Simulation summary

crystal & case & method & remark & result \\
\hline
amorphous indium gallium zinc oxide with an atomic ratio of In:Ga:Zn = 2:1:3 & Ga atom (bonded to 4 O at 1.82 to 1.90 Å) (the lower in coupling of 2 such), quenched sample no. 7, free of defects & LAK on r2SCAN geometries & such values missed their lab check; a learned potential made the glass & quadrupole coupling C_Q of ⁷¹Ga -14.4 MHz \\
HfOF₂ (amorphous) & reaction HfH3* + F* → Hf vacancy + HfH3F(g) at a top Hf atom (originally bonded to 6 F), surface area of 1.39 nm² per cell & ωB97M-V//r2SCAN+rVV10 & not checked against measurements; one site of one small amorphous model & desorption energy of the etch product 4.04 eV \\
In-Ga-O in the amorphous phase (In:Ga at. ratio 1:5) & O atom (bonded to 3 Ga; 3.19 Å from the defect) at an O vacancy with two H 4.0 and 5.8 Å away (charge +2; as one H on metal and a hydroxyl; the missing O was bonded to 3 Ga; the metals nearest to the vacant site are Ga at 2.1 Å, Ga at 2.2 Å, Ga at 2.6 Å, Ga at 2.8 Å and Ga at 3.0 Å) & HSE06 on r2SCAN geometries & such values missed their lab check; a learned potential made the glass; includes a lasting rearrangement of the glass & quadrupole coupling C_Q of ¹⁷O 6.68 MHz \\
α-cristobalite SiO₂(101) surface with a single-silanol density of 4.9 nm⁻² & reaction O-Hf(NEt2)3* + H → O-Hf(NEt2)2* + HNEt2 (ligand's removal by a hydrogen atom; following O-H* + Hf(NEt2)4 → O-Hf(NEt2)3* + HNEt2; the grafted Hf is bonded to one O and one OH of the surface), A = 1.63 nm² per surface cell & ωB97M-V//r2SCAN+rVV10 & not checked against measurements; the surface has already gained unpaired spins & adsorption energy before reaction (negative if bound) -0.32 eV \\